According to WC, Na2InAlTe4 (sodium indium aluminum telluride) (#82) has a hole effective mass m_h* harmonically averaged over directions of 0.456 m_0, a G_VRH of 5.99 GPa, an E_Hill of 16.24 GPa, a C11 of 42.76 GPa and a C12 of 19.35 GPa. According to vdW-DF3-opt2, C16H10ZnN4O2 (#2) has a hole effective mass m_h* harmonically averaged over directions of 2.409 m_0. According to PBEsol+U, Cs3YF6 (cesium yttrium fluoride) (#225) (remark: doubtful) has a hole effective mass m_h* harmonically averaged over directions of 1.315 m_0. According to r²SCAN, SrAuO2 (C2/m) (remark: doubtful) has a hole effective mass m_h* harmonically averaged over directions of 1.456 m_0. According to r²SCAN, PbGa2Se2Te2 (Cccm) has a hole effective mass m_h* harmonically averaged over directions of 0.497 m_0. At the LDA level, C5H5BrClN (#29) (remark: doubtful) shows a hole effective mass m_h* harmonically averaged over directions of 4.286 m_0. According to WC, PbTeWO6 (#143) has a hole effective mass m_h* harmonically averaged over directions of 1.192 m_0. According to GGA-PBEsol, Ge2SnSiO8 (Pmmm) has a hole effective mass m_h* harmonically averaged over directions of 1.430 m_0. At the AM05 level, CsO3Cl (#160) shows a hole effective mass m_h* harmonically averaged over directions of 2.801 m_0. According to GGA-PBEsol, Pb2Ti3O8 (lead titanium oxide) (#12) has a hole effective mass m_h* harmonically averaged over directions of 0.619 m_0. According to LDA, β-lead(II) oxide (-1.6% [001] uniaxial strain) (remark: doubtful) has a hole effective mass m_h* harmonically averaged over directions of 6.088 m_0. At the optB88-vdW level, RbBaHgBi (F-43m) shows a hole effective mass m_h* harmonically averaged over directions of 0.422 m_0.